We ran r2SCAN+rVV10 on (001)-oriented polar orthorhombic Hf0.5Zr0.5O2 (space group Pca2_1) between short-circuited (110)-oriented tungsten electrodes (8 cation planes thick, ordered alloy, bcc W strained to fit the film, single domain, polarization counted from cubic fluorite, with Si in place of all the outermost cations at its top interface) (remark: not checked against measurements; an interface reacted) and found that its ΦBn(P↑) − ΦBn(P↓), averaged over both interfaces is -0.50 eV, its ΔE (Pup state minus P_down state) is 0.18 J m⁻² and its top electrode (TE) bias at which neither polarisation direction is energetically favoured (first-order approximation) is -0.17 V.
We ran TASK on r2SCAN+rVV10 geometries on a polar tetragonal (P4mm) PbTiO3(001) slab between the (001) faces of two short-circuited platinum electrodes (17 cation planes thick, ending in TiO2, fcc Pt strained to fit the film, abrupt single-domain model, with Nb in place of all the outermost cations at its top interface) (remark: not checked against measurements) and found that its ΦBn(P↑) − ΦBn(P↓), averaged over both interfaces is 0.42 eV.
We ran LDA on r2SCAN+rVV10 geometries on a wurtzite Al0.67Sc0.33N(0001) film sandwiched between two Al(111) electrodes under short-circuit boundary conditions (8 cation planes thick, ordered alloy with zigzag chains of the rarer cation, fcc Al strained to fit the film, abrupt single-domain model, with 1/3 N added for each outermost cation at its top interface) (remark: not checked against measurements; an electrode reconstructed) and found that its ΦBn(P↑) − ΦBn(P↓), averaged over both interfaces is -0.10 eV and its ΔE (Pup state minus P_down state) is 0.08 J m⁻².
When (111)-oriented polar orthorhombic Hf0.5Zr0.5O2 (space group Pca2_1) between short-circuited (0001)-oriented ruthenium electrodes (6 cation planes thick, ordered alloy, hcp Ru strained to fit the film, abrupt single-domain model, polarization counted from cubic fluorite, with 1 O removed for each outermost cation at its top interface) is calculated with r2SCAN+rVV10 (remark: not checked against measurements), the ΦBn(P↑) − ΦBn(P↓), averaged over both interfaces is -0.19 eV, the ΔE (Pup state minus P_down state) is 0.23 J m⁻² and the top electrode (TE) bias at which neither polarisation direction is energetically favoured (first-order approximation) is -0.36 V.
When (001)-oriented polar orthorhombic Hf0.5Zr0.5O2 (space group Pca2_1) between short-circuited (110)-oriented molybdenum electrodes (8 cation planes thick, ordered alloy, bcc Mo strained to fit the film, abrupt single-domain model, polarization counted from cubic fluorite, with 1/2 O removed for each outermost cation at its top interface) is calculated with LDA on r2SCAN+rVV10 geometries (remark: not checked against measurements), the ΦBn(P↑) − ΦBn(P↓), averaged over both interfaces is -0.16 eV and the ΔE (Pup state minus P_down state) is 0.15 J m⁻².